Computed values

ordered AlP0.25As0.75 (space group Cm), (010)-oriented surface, 4.0 Å film / PBE0@PBE / electron affinity: 3.07 eV
Al3NPAs (space group P3m1), (11-20)-oriented surface, 7.3 Å film / PBE+D2 / electron affinity: 3.96 eV
PdSeS (space group Pca2_1), (010)-oriented surface, 5.9 Å film / r2SCAN / electron affinity: 4.55 eV
Mg4H2O5 (space group P-3m1), sheet, 1 layer / PBE+D3(BJ) (remark: doubtful) / electron affinity: 1.01 eV
BaSnS2 (space group P2_1/c), (010)-oriented surface, 18.0 Å film / PBEsol / electron affinity: 2.07 eV
Ga2NP (space group P3m1), (11-20) surface, 7.0 Å film / PBEsol / electron affinity: 4.26 eV
diamond (C), (111)-oriented surface, 8.2 Å film, hydrogen-capped / HSE06 / electron affinity: 0.79 eV
WMo2S6 (space group Cm), two-dimensional crystal, 2 layers / vdW-DF-cx (remark: doubtful) / electron affinity: 4.31 eV